Computed values

Q: What does ωB97M(2)//PBE0-D3(BJ) give for the gas-phase reaction BH2(OtBu) → BH + tBuOH (remark: not checked against measurements)?
A: The reaction enthalpy at 298 K is 499.3 kJ mol⁻¹.

Task: estimate the optB88-vdW//PBE0-D3(BJ) result for the gas-phase reaction AlCpCl2 → AlCpCl + Cl (remark: not checked against measurements).
Answer: reaction enthalpy at 298 K 448.9 kJ mol⁻¹

Task: estimate the optB88-vdW//PBE0-D3(BJ) result for the gas-phase reaction CH3C(CH2)CH3 → CH3C(CH2)CH2 + H.
Answer: reaction enthalpy at 298 K 360.2 kJ mol⁻¹

Q: What does ωB97M-V//PBE0-D3(BJ) give for the gas-phase reaction Se(OEt)2 + NH3 → Se(NH2)(OEt) + EtOH (remark: not checked against measurements)?
A: The reaction enthalpy at 298 K is -3.5 kJ mol⁻¹, the free energy change ΔG for the reaction at 298 K, 1 bar is -11 kJ mol⁻¹, the free energy change ΔG for the reaction at 500 K, 1 bar is -18 kJ mol⁻¹ and the free energy change ΔG for the reaction at 700 K, 1 bar is -25 kJ mol⁻¹.